Calculated properties

| crystal | symmetry | theory | remark | enthalpy of mixing ΔH_mix from the I4/mmm end members CoPt₄Ni₄ and CoPd₄Ni₄ [meV per atom] |
|---|---|---|---|---|
| orthorhombic CoPdPt₃Ni₄ | Fmm2 | HSE06 | doubtful: it includes the strain energy of another functional's geometry | -4.991 |